* Rh [Fm-3m], step along [001] on the (110) surface, unreconstructed, one layer high, from the vicinal (650) surface with terraces 14.7 Å wide: GGA-PBEsol (remark: the same calculation in r2SCAN+rVV10 missed its lab check; not converged with the slab's thickness or the k-mesh) step energy per repeat unit along the edge 288 meV, step line energy 76.4 meV/Å
* W [Im-3m], step along [0-11] (that of faces tilted towards (100)) on the (211) surface, unreconstructed, one layer high, from the vicinal (311) surface with terraces 7.3 Å wide: RPBE on rescaled PBEsol geometries (remark: the same calculation in r2SCAN+rVV10 missed its lab check; depends on the convention for the terraces' area, here their perpendicular projection) step energy per repeat unit along the edge 583 meV, step line energy 128.8 meV/Å